DFT results

r2SCAN run on Ni13Sn3Te2 in I4/mmm, No. 139, (001) facet, no spin finished: surface energy γ = 0.43 J m-2
r2SCAN run on Rh6SiAsP in I4mm, No. 107 finished: magnetization M = 0.00 μB/atom
the learned potential PET-MAD, at its own relaxed structure and not DFT's run on K6Na4Ba2O7 in P-3m1 finished: equilibrium volume predicted by a machine-learned interatomic potential = 19.23 Å3/atom, formation energy (MLIP relaxation, no DFT) = -1.547 eV/atom, E_hull (ML potential only, no DFT relaxation) = 32 meV per atom
a fit to the RPA's screening (on r²SCAN's bands) run on Ca5Sb3F in Pnma, No. 62 finished: screening wavenumber = 1.16 Å⁻¹